First-principles data

Compound & Symmetry & Method & Result \\
\hline
Bi6CdNb3O18 & P1 & r2SCAN & energy above hull 24 meV/atom; cohesive energy 4.94 eV/atom; density 7.97 g/cm³; formation energy with spin-orbit coupling -1.799 eV/atom \\
monoclinic YbFe$_{4}$Cm$_{3}$O$_{12}$ & Pm, #6 & r2SCAN+U & sizes of spin moments (with spin-orbit coupling, Yb) 0.80 μB; sizes of spin moments (with spin-orbit coupling, Fe) 3.92 μB; sizes of spin moments (with spin-orbit coupling, Cm) 6.17 μB; net spin moment (with spin-orbit coupling) 5.93 μB per formula unit \\
monoclinic SSe$_{2}$ & C2, #5 & r2SCAN+rVV10 & mean Bader charge (Se) 0.13 e; mean Bader charge (S) -0.26 e \\
tetragonal Ga$_{2}$Ni$_{2}$Y & I4/mmm, #139 & r2SCAN & nearest neighbours (Ni–Ga) 2.35 Å; nearest neighbours (Y–Ga) 3.11 Å \\
triclinic C$_{13}$H$_{16}$AgClN$_{2}$ & P$\bar{1}$, #2 & r2SCAN+rVV10 & distance to the next valence band 0.32 eV \\
triclinic CuO$_{4}$Se & P$\bar{1}$, #2 & r2SCAN & energy above hull 21 meV/atom; cohesive energy 3.64 eV/atom; density 4.14 g/cm³ \\
tetragonal Cl$_{2}$HK & I4/mcm, #140 & r2SCAN+rVV10 & electron mass (in the ab plane) 0.44 m_e; electron mass (along c) 0.43 m_e \\
Y2RhPd3Ge4 & P-4m2 & r2SCAN & width of hyperbolic range 0.00 eV; mean interband ε2 from 800 to 2500 nm 28 \\
monoclinic GdO$_{6}$VYb$_{2}$ & C2/m, #12 & r2SCAN+U & field gradient Vzz (Gd) -16.6 ×10²¹ V/m²; field gradient's asymmetry (Gd) 0.93; quadrupole coupling size (Gd) 508 MHz; highest NQR line (Gd) 288 MHz; field gradient Vzz (V) 9.15 ×10²¹ V/m²; field gradient's asymmetry (V) 0.09 \\
monoclinic Br$_{6}$CeIn$_{3}$ & P2$_{1}$/c, #14 & r2SCAN+U & mean Bader basin volume (Ce) 21.1 Å³; mean Bader basin volume (In) 32.8 Å³; mean Bader basin volume (Br) 41.3 Å³ \\
triclinic Br$_{3}$Ti & P$\bar{1}$, #2 & r2SCAN+U+rVV10 & elastic constant (C44) 6.5 GPa; elastic constant (C55) 5.8 GPa; elastic constant (C66) 17.4 GPa; elastic constant (C14) 0.0 GPa; elastic constant (C15) -1.5 GPa; elastic constant (C16) 0.0 GPa \\
trigonal Cl$_{9}$Li$_{2}$NpRb$_{3}$ & P$\bar{3}$m1, #164 & r2SCAN+rVV10 shifted to the HSE06 gap & onset of direct absorption at 1 per μm 3.27 eV; theoretical onset above band gap 0.23 eV; onset of direct absorption at 10 per μm 5.50 eV; direct absorption at 589 nm 0.00 per μm; efficiency of an ideal solar cell 0.5 μm thick by direct absorption 1.2 % \\
tetragonal Ga$_{4}$Mn$_{3}$Ni$_{9}$ & P4/mmm, #123 & r2SCAN & bulk modulus 175 GPa \\
monoclinic Au$_{2}$Bi$_{8}$Rh & C2/m, #12 & r2SCAN+rVV10 & absorption of a small sphere in water (400 to 700 nm) 12 μm²/μm³; absorption of a small sphere in water (700 to 1350 nm) 3.6 μm²/μm³ \\
rhombohedral Cr$_{3}$GaNa$_{4}$O$_{8}$ & R$\bar{3}$m, #166 & r2SCAN+U shifted to the HSE06 gap & onset of direct absorption at 1 per μm 5.22 eV; theoretical onset above band gap 0.28 eV; onset of direct absorption at 10 per μm 5.49 eV; direct absorption at 589 nm 0.00 per μm; efficiency of an ideal solar cell 0.5 μm thick by direct absorption 0.0 % \\
hexagonal AgRbTe & P6$_{3}$/mmc, #194 & r2SCAN+rVV10 & electron mass (in the ab plane) 0.090 m_e; electron mass (along c) 0.43 m_e \\